DFT results

When rhombohedral Au₃NiAs₈ in R3̄ is calculated with r²SCAN, the interband imaginary permittivity ε″ at 0.5 eV is 35, the interband imaginary permittivity ε″ at 0.75 eV is 21, the interband imaginary permittivity ε″ at 1 eV is 20, the interband imaginary permittivity ε″ at 1.25 eV is 25, the interband imaginary permittivity ε″ at 1.5 eV is 30 and the interband imaginary permittivity ε″ at 2 eV is 29. When orthorhombic Ti₄C₂As in Cmcm is calculated with r²SCAN, the interband imaginary permittivity ε″ at 0.5 eV is 47, the interband imaginary permittivity ε″ at 0.75 eV is 46, the interband imaginary permittivity ε″ at 1 eV is 36, the interband imaginary permittivity ε″ at 1.25 eV is 26, the interband imaginary permittivity ε″ at 1.5 eV is 20 and the interband imaginary permittivity ε″ at 2 eV is 14.